harmonic transition-state theory on optB88-vdW//rev-vdW-DF2 gives the elementary step Ir(CH2CHCH2)(CO)3* → Ir(CH2CHCH2)(CO)2* + CO* on Ir(211) at an O precoverage of 7.7 nm⁻² (lateral cell area: 1.82 nm²) (remark: the same calculation in rev-vdW-DF2 missed its lab check on clean surfaces' barriers; an adsorbed state may be short-lived; it may split as it lands; may be too fast, as any rise to the separated fragments isn't counted) a log10 of the forward rate coefficient in s⁻¹ at 200 °C of 11.9, a log10 of the forward rate coefficient in s⁻¹ at 300 °C of 12.1 and a log10 of the forward rate coefficient in s⁻¹ at 400 °C of 12.2.

harmonic transition-state theory on RPBE//rev-vdW-DF2 predicts that the reaction Rh(MeCp)(chd)* → Rh(cyclo[C(CH2)CHCHCHCH])(chd)* + H* on Rh(111) precovered with 5.7 NH per nm² (1.57 nm² cell, chd: 1,3-cyclohexadiene) (remark: the barrier may be far too high, as the path may not begin at the reactant's lowest pose; may be too fast, as any rise to the separated fragments isn't counted; the reactant is unbound in this method, so this means little) has a log10 of the forward rate coefficient in s⁻¹ at 200 °C of -7.2, a log10 of the forward rate coefficient in s⁻¹ at 300 °C of -3.7 and a log10 of the forward rate coefficient in s⁻¹ at 400 °C of -1.2.

harmonic transition-state theory on rev-vdW-DF2 gives CH3CH2I(ads) → C2H5(ads) + I(ads) on Mo(110) at an O precoverage of 10.7 nm⁻² (lateral cell area: 1.12 nm²) (remark: this method missed its lab check on clean surfaces' barriers; the layer has a lower arrangement that the search missed; the barrier may be too high, as the path starts above the reactants' lowest state; the layer rearranges into a higher form than its reference, and a lower one may exist) a log10 of the forward rate coefficient in s⁻¹ at 200 °C of 3.9, a log10 of the forward rate coefficient in s⁻¹ at 300 °C of 5.5, a log10 of the forward rate coefficient in s⁻¹ at 400 °C of 6.7 and a 300 °C reverse rate constant per site at unit coverages, log10(k/s⁻¹) of -6.2.

harmonic transition-state theory on rev-vdW-DF2 predicts that the reaction AlCl3* → AlCl2* + Cl* on Al/Ni-terminated NiAl(110) precovered with 3.7 (Cp) per nm² (1.64 nm² cell) (remark: this method missed its lab check on clean surfaces' barriers; an adsorbed state may be short-lived; the saddle has no imaginary mode on a rigid slab; may be too fast, as any rise to the separated fragments isn't counted) has a log10 of the forward rate coefficient in s⁻¹ at 200 °C of -0.6, a log10 of the forward rate coefficient in s⁻¹ at 300 °C of 1.6 and a log10 of the forward rate coefficient in s⁻¹ at 400 °C of 3.1.

harmonic transition-state theory on RPBE//rev-vdW-DF2 predicts that the reaction H2O* → OH* + H* on Ru(0001) precovered with 1.3 COD per nm² (1.59 nm² cell, cod: 1,5-cyclooctadiene) has a log10 of the forward rate coefficient in s⁻¹ at 200 °C of 6.7, a log10 of the forward rate coefficient in s⁻¹ at 300 °C of 7.7, a log10 of the forward rate coefficient in s⁻¹ at 400 °C of 8.4 and a 300 °C reverse rate constant per site at unit coverages, log10(k/s⁻¹) of 5.2.

harmonic transition-state theory on r2SCAN+rVV10//rev-vdW-DF2 gives the reaction Al(iPr-amd)I* → AlI* + iPr-amd* on Al/Cu-terminated θ-CuAl2(101) (iPr-amd: N,N'-diisopropylacetamidinate) (remark: the same calculation in rev-vdW-DF2 missed its lab check on barriers) a log10 of the forward rate coefficient in s⁻¹ at 200 °C of -2.5, a log10 of the forward rate coefficient in s⁻¹ at 300 °C of 0.1, a log10 of the forward rate coefficient in s⁻¹ at 400 °C of 1.9 and a 300 °C reverse rate constant per site at unit coverages, log10(k/s⁻¹) of 3.3.

harmonic transition-state theory on r2SCAN+rVV10//rev-vdW-DF2 gives the reaction Si3H8* → SiH3SiH2SiH2* + H* on Ni/Si-terminated NiSi(111) precovered with 1.3 iPr-amd per nm² (1.54 nm² cell, iPr-amd: N,N'-diisopropylacetamidinate) (remark: the same calculation in rev-vdW-DF2 missed its lab check on clean surfaces' barriers; an adsorbed state may be short-lived; only a state on top of the layer, and a chemisorbed one may have been missed; it may split as it lands; getting through the layer probably has a higher barrier) a log10 of the forward rate coefficient in s⁻¹ at 200 °C of 13.0, a log10 of the forward rate coefficient in s⁻¹ at 300 °C of 13.1 and a log10 of the forward rate coefficient in s⁻¹ at 400 °C of 13.1.